Simulation summary

Task: estimate the Boltzmann equation in PET-MAD, on a structure that the potential relaxed and DFT didn't result for ZnBeSe2 (I-42d) (temperature: 300).
Answer: mean phonon thermal conductivity κ_ph at 300 K from the Peierls-Boltzmann equation with a learned interatomic potential 18.39 W m-1 K-1, lattice thermal conductivity along the most conductive direction at 300 K from the Boltzmann transport equation with a machine-learned potential 18.70 W m-1 K-1, lattice thermal conductivity along the least conductive direction at 300 K (BTE, machine-learned potential) 17.78 W m-1 K-1, κ_L,max/κ_L,min at 300 K (MLIP, BTE) 1.05, average lattice thermal conductivity without isotope scattering at 300 K from the Boltzmann transport equation with a machine-learned interatomic potential 19.90 W m-1 K-1 and average fractional linewidth Γ/ω at T = 300 K from the phonon BTE with an ML potential 0.51 %

Q: What does r2SCAN give for MnNb3Se6 (P6322)?
A: The maximum local moment m_max is 4.22 μB, the J_s is 0.24 T, the absolute DOS spin polarization at E_F is 44 % and the energy of the lowest non-ferromagnetic order relative to the ferromagnetic state is 6 meV per magnetic atom.

Task: estimate the r2SCAN result for GdLu3O6 (R3).
Answer: calculated VBM–CBM gap 4.48 eV

Task: estimate the r2SCAN result for the (311) surface of PtBe2Al (Fm-3m).
Answer: surface formation energy 1.30 J/m²

Task: estimate the r2SCAN result for Ti8CN7 (Fm-3m).
Answer: theoretical density 5.36 g/cm³, formation energy ΔE_cp relative to the most competing phases 2 meV per atom, E_coh 6.75 eV atom⁻¹ and density of states at the Fermi level 0.38 per eV per atom

Task: estimate the HSE06 result for BaSbTe3 (P21/c).
Answer: calculated VBM–CBM gap 0.00 eV

In the lab, CuGeO3 (Pmma) shows a bulk modulus of 40 GPa.
Task: estimate the r²SCAN+U result for CuGeO3 (Pnma).
Answer: compression modulus 141 GPa

Q: What does r2SCAN give for PbBi4Ta2O11Te (Ima2)?
A: The modulus of rigidity (G) is 46 GPa and the modulus of elasticity is 113 GPa.

Task: estimate the r²SCANh result for PtZn2Si (I41/amd).
Answer: calculated direct band gap 0.45 eV and theoretical density 5.82 g/cm³

Task: estimate the r²SCAN+rVV10 result for the (01-12) surface of alpha-SnTe.
Answer: surface formation energy 0.34 J/m²

Q: What does r2SCAN give for Nd2SiO5 (P21/c) (remark: 4f moments left out)?
A: The net magnetic moment μ is 0.00 μB per atom.

Q: What does r²SCAN+rVV10 give for Sr2SbI (R-3m)?
A: The modulus of rigidity (G) is 16 GPa and the modulus of elasticity is 40 GPa.

Q: What does r²SCAN+rVV10 give for KAcS2 (Fd-3m)?
A: The compression modulus is 41 GPa.

Task: estimate the PBEsol result for NaCd4O4 (I4/m).
Answer: calculated VBM–CBM gap 0.00 eV

Q: What does r²SCAN+U give for BaCuVO4 (P21)?
A: The net magnetic moment μ is 0.00 μB per atom.

Q: What does r2SCAN give for ScHf2ZrC4 (R-3m)?
A: The theoretical density is 8.84 g/cm³, the formation energy ΔE_cp relative to the most competing phases is 56 meV per atom, the E_coh is 7.50 eV atom⁻¹ and the density of states at the Fermi level is 0.28 per eV per atom.